Computed values

DFT (PBEsol) gives Ta3W2Mo (P2/m) (remark: without LO-TO splitting) a highest zone-center phonon of 225 cm-1.
r2SCAN+SOC predicts that the (11$\bar{2}$0) surface of ZnLaSi (P$\bar{6}$m2, #187) (23.0 Å film) has a work function of 3.41 eV.
r2SCAN+D3(BJ)-ATM gives Se substituting for Br in a sheet of ScBr3 (16.7% Se) an ionization potential of 6.95 eV.
DFT (r2SCAN) gives the (10$\bar{1}$0) surface of In$_{3}$NiRh$_{2}$ (P$\bar{3}$m1, #164) (7.8 Å film) a mean distance to the nearest neighbour of 2.614 Å, a distance between the film's outermost nuclei of 6.536 Å and a shortest distance between two atoms of 2.484 Å.
rev-vdW-DF2 gives Au substituting for Pt (site 4 of 4) in Pt9CuSn2 (P4/mmm) (1 in 18) a density of states within about 0.4 eV of the Fermi level of 0.720 states/eV per atom.
PBEsol+D3(BJ) gives a neutral Mg monovacancy in Mg$_{2}$GeSe$_{4}$ (I$\bar{4}$2m, #121) (35-atom cell) a net spin moment of the cell of 1.997 μB and a largest spin moment on one atom of 0.154 μB.
HISS predicts that neutral In on the Bi site (site 1 of 2) in BiInNi$_{2}$ (P$\bar{6}$m2, #187) (36-atom cell) has a density of states within about 0.4 eV of the Fermi level of 0.354 states/eV per atom.
hybrid DFT (HSE06) predicts that neutral Al on the Zn site (9-fold site) in Al$_{2}$Zn$_{13}$ (R$\bar{3}$m, #166) (30-atom cell, Zn-rich) (remark: doubtful: it includes the strain energy of another functional's geometry) has a formation energy of -0.86 eV.